interstitial O near the interface of SiO2 on the polar faces of 4H-SiC, 7.2 Å into the 4H-SiC from interface 1, the Si face, (0001), of 4H-SiC against SiO2, bonded to 1 C + 2 Si at charge +2, bonded to 4 Si at charge -2 by DFT-r2SCAN (remark: one site in one model; a metastable level in HSE06; the same calculation in HSE06 missed its lab check) → E(-1/-2) − E<sub>V</sub> in terms of the 4H-SiC valence band edge 0.62 eV
carbon interstitial (C_i) in the vicinity of the Al<sub>2</sub>O<sub>3</sub>–4H-SiC(0001) interface, 1.0 Å into the amorphous Al2O3 from interface 1, the Si face, (0001), of 4H-SiC against Al2O3, bonded to 1 O + 1 Si at charge +2, bonded to 1 Al + 1 H + 1 O + 1 Si at charge -2 by DFT-r2SCAN (remark: one site in one model; the glass itself may hold the carrier; includes a wider rearrangement of the stack; the defect moves or rebonds away from this site; not converged with the cell's size; the same calculation in HSE06 missed its lab check) → E(-1/-2) − E<sub>V</sub> in terms of the 4H-SiC valence band edge 2.23 eV